Computed values

r2SCAN+rVV10 predicts that a surface Cu atom (bonded to 9 Cu, and to Al of the adsorbate; level with the adsorbate-free surface's top heavy atom; one of 3 alike) beside intact adsorbed AlCl on bare (111)-oriented copper surface (coverage 1.14 × 10¹⁴ cm⁻²) has a shortest Cu–Cu bond length of 2.48 angstrom, a largest bonded Cu–Cu distance of 2.57 angstrom and a surface–adsorbate Cu–Al bond length of 2.39 angstrom.